Computed values

1. a single Ag adatom on bare InAs(110): transition-state theory on PBEsol with r²SCAN+rVV10's prefactor (remark: the same calculation in r2SCAN+rVV10 missed its lab check on barriers; the program warned about an electronic state) rate constant k_hop(25 °C) per path, second easiest direction 0.0085 s⁻¹, rate constant k_hop(100 °C) per path, second easiest direction 6.0 s⁻¹, rate constant k_hop(250 °C) per path, second easiest direction 11000 s⁻¹, rate constant k_hop(400 °C) per path, second easiest direction 690000 s⁻¹
2. monoclinic hafnia, strontium dopant on a hafnium site next to a hydrogen interstitial defect, charge 0, spin 1/2, about C1 symmetry, nucleus: Hf with 7 O at 2.04 to 2.23 Å, 3.06 Å from the atom with the most spin: DD-PBE0 on HSE06 geometries (remark: this charge is never the stable one) site spin magnetisation (Voronoi-cell integration) -0.004 electrons
3. alpha-Al2O3 [R-3c], Ca on Al's site next to Ga on Al's site, charge 0, spin 1/2, about C1 symmetry, nucleus: O with 3 Al at 1.87 to 2.00 Å, with the most spin: DD-PBE0 on HSE06 geometries ¹⁷O isotropic hyperfine coupling constant -60.5 MHz, ¹⁷O anisotropic HFCC A_aniso (A∥ = A_iso + 2A_aniso) -95.2 MHz, nuclear quadrupole coupling constant of ¹⁷O -9.91 MHz, site spin magnetisation (Voronoi-cell integration) 0.582 electrons
4. SiO2(101) (α-cristobalite, 4.9 single silanols/nm²), band of the antisymmetric Mo-C stretch of C bonded to Mo and O (mixed with the skeletal bend at C bonded to Mo and O; skeletal bend at Mo bonded to five C and O; 3 modes per cell) at the reacting site after the step Mo(CO)6 → Mo(CO)5* + CO, A_cell = 1.6 nm²: r²SCAN+rVV10 (remark: the product may have lower forms; less sure, as it couples to atoms that were held) fraction of the band's vibrational character from the assigned motion 46 %